First-principles data

Crystal  Case  Functional  Remark  Result
gas-phase ligand-exchange reaction Ga(CH3)3 + AlH3 → GaH(CH3)2 + AlH2(CH3)  -  PW6B95-D3(BJ)//ωB97X-D3(BJ)  not checked against measurements  ΔH_rxn at 298 K -12.8 kJ/mol
the gas-phase reaction CH2CHCHCH2 → CH2CHCCH2 + H  -  ωB97M-V//PBE0-D3(BJ)  -  enthalpy of reaction at 298 K 413.6 kJ/mol
gas-phase reaction AlF3 + H2O → AlF2(OH) + HF  -  ωB97M-V//PBE0-D3(BJ)  not checked against measurements  enthalpy of reaction at 298 K 37.8 kJ/mol; reaction free energy at 298 K and 1 bar 36 kJ/mol; reaction free energy at 500 K and 1 bar 34 kJ/mol; reaction free energy at 700 K and 1 bar 32 kJ/mol
gas-phase protolysis Pt(CH3)2(cod) + CH3OH → Pt(CH3O)(CH3)(cod) + CH4  cod: 1,5-cyclooctadiene  ωB97M-V//ωB97X-D3(BJ)  this method missed its lab check on transition metals' reaction enthalpies  ΔH_rxn at 298 K -26.5 kJ/mol; ΔG_rxn (100 °C, 1 bar) -14.5 kJ/mol; ΔG_rxn (200 °C, 1 bar) -11.1 kJ/mol; ΔG_rxn (300 °C, 1 bar) -7.6 kJ/mol; ΔG_rxn (400 °C, 1 bar) -4.0 kJ/mol
gas-phase ligand exchange Ru(CH3)Cp(CO)2 + AlH3 → RuH(CH3)(CO)2 + AlH2Cp  -  PW6B95-D3(BJ)//ωB97X-D3(BJ)  not checked against measurements  ΔH_rxn at 298 K 135.2 kJ/mol
gas-phase ligand-exchange reaction ZrCl4 + SiH2I2 → ZrCl3I + SiH2ClI  -  PBE0-D3(BJ)//ωB97X-D3(BJ)  not checked against measurements  ΔH_rxn at 298 K 1.5 kJ/mol
the gas-phase reaction SiCl(CH3)3 + cyclo[OSiH2OSiH2] → Si(CH3)3(OSiH2OSiH2Cl)  second reactant: a molecular model of a siloxane ring of two Si; surface modeled: silica  PBE0-D3(BJ)//ωB97X-D3(BJ)  not checked against measurements  ΔH_rxn at 298 K -136.9 kJ/mol
gas-phase reaction MoOCl4 + cyclo[OSiH2OSiH2] → MoO(OSiH2OSiH2Cl)Cl3  second reactant: a molecular model of a siloxane ring of two Si; surface modeled: silica  r²SCAN-D4//ωB97X-D3(BJ)  not checked against measurements; the new group bends back onto the metal, which a surface may not allow  ΔH_rxn at 298 K -148.1 kJ/mol
the gas-phase reaction In(NEtMe)3 → In(NHMe)(NEtMe)2 + C2H4  -  ωB97M-V//PBE0-D3(BJ)  not checked against measurements  enthalpy of reaction at 298 K 79.1 kJ/mol; reaction free energy at 298 K and 1 bar 27 kJ/mol; reaction free energy at 500 K and 1 bar -9 kJ/mol; reaction free energy at 700 K and 1 bar -45 kJ/mol
addition channel of the gas-phase RuO4 + SiH4 reaction leading to RuO2(SiH3O)(OH)  -  PBE0-D3(BJ)//ωB97X-D3(BJ)  not checked against measurements  ΔH_rxn at 298 K -305.1 kJ/mol
gas-phase reaction B(OEt)3 → B(OH)(OEt)2 + C2H4  -  CCSD(T)//PBE0-D3(BJ)  not checked against measurements  enthalpy of reaction at 298 K 53.8 kJ/mol
gas-phase reaction BiH2(NiPr2) → BiH3 + iPrN=CMe2  -  ωB97M-V//PBE0-D3(BJ)  not checked against measurements  enthalpy of reaction at 298 K 31.7 kJ/mol; reaction free energy at 298 K and 1 bar -20 kJ/mol; reaction free energy at 500 K and 1 bar -54 kJ/mol; reaction free energy at 700 K and 1 bar -89 kJ/mol
gas-phase reaction CoCl2 + NH3 → CoCl(NH2) + HCl  -  ωB97M-V//PBE0-D3(BJ)  not checked against measurements  enthalpy of reaction at 298 K 103.5 kJ/mol; reaction free energy at 298 K and 1 bar 99 kJ/mol; reaction free energy at 500 K and 1 bar 96 kJ/mol; reaction free energy at 700 K and 1 bar 93 kJ/mol
gas-phase reaction Pt(CH3)2(CO)2 + HCl → Pt(CH3)Cl(CO)2 + CH4  -  CCSD(T)//ωB97X-D3(BJ)  the same calculation in ωB97M-V missed its lab check on transition metals' reaction enthalpies  ΔH_rxn at 298 K -96.7 kJ/mol
gas-phase reaction GeMe3(NHtBu) → GeMe3(NH2) + Me2C=CH2  -  r²SCAN-D4//PBE0-D3(BJ)  not checked against measurements  enthalpy of reaction at 298 K 58.9 kJ/mol
gas-phase reaction Ta(NtBu)(NEt2)3 + NH3 → Ta(NtBu)(NH2)(NEt2)2 + HNEt2  -  PBE0-D3(BJ)  not checked against measurements  enthalpy of reaction at 298 K 6.0 kJ/mol; reaction entropy at 298 K and 1 bar 51 J/(mol K)
gas-phase reaction Al(CH3)I2 → AlI2 + CH3  -  ωB97M-V//PBE0-D3(BJ)  not checked against measurements  enthalpy of reaction at 298 K 340.2 kJ/mol
gas-phase reaction CoCp(CO)2 + Si(CH3)(OSiH3)3 → Co(CH3)(CO)2 + Si(OSiH3)3(cyclo[CHCHCHCHCH])  second reactant: a molecular model of a methyl; surface modeled: a low-k organosilicate  PW6B95-D3(BJ)//ωB97X-D3(BJ)  not checked against measurements  ΔH_rxn at 298 K 217.1 kJ/mol
gas-phase reaction CH3N(CH3)CH2CH2NCH2 → HN(CH3)2 + CH2CHNCH2  -  PBE0-D3(BJ)  not checked against measurements  enthalpy of reaction at 298 K 69.9 kJ/mol; reaction entropy at 298 K and 1 bar 174 J/(mol K)
SiH2Cl2 + SiHCl3 → SiH2ClSiCl3 + HCl (silylation, gas phase)  -  r²SCAN-D4//ωB97X-D3(BJ)  not checked against measurements  ΔH_rxn at 298 K 95.9 kJ/mol
gas-phase ligand-exchange reaction TiCl4 + BH3 → TiHCl3 + BH2Cl  -  PW6B95-D3(BJ)//ωB97X-D3(BJ)  not checked against measurements  ΔH_rxn at 298 K 71.6 kJ/mol
gas-phase reaction CuCp2 + H2O → CuCp(OH) + CpH  -  ωB97M(2)//PBE0-D3(BJ)  not checked against measurements  enthalpy of reaction at 298 K 74.5 kJ/mol
addition channel of the gas-phase RuOF4 + BH3 reaction leading to RuH(BH2O)F4  -  ωB97M-V//ωB97X-D3(BJ) (ωB97X-V for some structures)  not checked against measurements; spin-contaminated; a species has a lower, rearranged form  ΔH_rxn at 298 K -165.3 kJ/mol; ΔG_rxn (100 °C, 1 bar) -137.8 kJ/mol; ΔG_rxn (200 °C, 1 bar) -129.6 kJ/mol; ΔG_rxn (300 °C, 1 bar) -121.4 kJ/mol; ΔG_rxn (400 °C, 1 bar) -113.4 kJ/mol
gas-phase reaction TiI4 + H2S → TiI3(SH) + HI  -  r²SCAN-D4//PBE0-D3(BJ)  not checked against measurements  enthalpy of reaction at 298 K 45.2 kJ/mol
gas-phase reaction between SiH2I2 and CH3 yielding SiHI2 and CH4 by abstraction  -  PBE0-D3(BJ)//ωB97X-D3(BJ)  -  ΔH_rxn at 298 K -82.1 kJ/mol
the gas-phase reaction Ru(C2H5)Cp(CO)2 + Si(OH)(NH2)3 → Ru(OSi(NH2)3)Cp(CO)2 + C2H6  second reactant: a molecular model of a silanol on nitride; surface modeled: silicon nitride  PW6B95-D3(BJ)//ωB97X-D3(BJ)  not checked against measurements  ΔH_rxn at 298 K -5.4 kJ/mol
gas-phase reaction AlMe3 + H2O → AlMe2(OH) + CH4  -  ωB97M(2)//PBE0-D3(BJ)  not checked against measurements  enthalpy of reaction at 298 K -145.6 kJ/mol
gas-phase ligand exchange between MoOCl3 and SiH3N(CH3)2 to form MoO(N(CH3)2)Cl2 and SiH3Cl  -  PBE0-D3(BJ)//ωB97X-D3(BJ)  not checked against measurements  ΔH_rxn at 298 K -46.8 kJ/mol
gas-phase reaction W(NEt2)6 → WH(NEt2)5 + EtN=CHMe  -  PBE0-D3(BJ)  not checked against measurements  enthalpy of reaction at 298 K 99.1 kJ/mol; reaction entropy at 298 K and 1 bar 239 J/(mol K)
gas-phase reaction BCl2(StBu) → BCl2(SH) + Me2C=CH2  -  r²SCAN-D4//PBE0-D3(BJ)  not checked against measurements  enthalpy of reaction at 298 K 77.5 kJ/mol
gas-phase reaction Si(CH3)3(OH) → C2H6 + Si(CH3)(OH)  -  PBE0-D3(BJ)  not checked against measurements  enthalpy of reaction at 298 K 238.7 kJ/mol; reaction entropy at 298 K and 1 bar 148 J/(mol K)
gas-phase reaction of Rh(CH2CHCH2)(CO)2 with H2O giving the oxidative-addition product RhH(CH2CHCH2)(OH)(CO)2  -  PBE0-D3(BJ)//ωB97X-D3(BJ)  the same calculation in ωB97M-V missed its lab check on transition metals' reaction enthalpies; a species has a lower, rearranged form  ΔH_rxn at 298 K 107.4 kJ/mol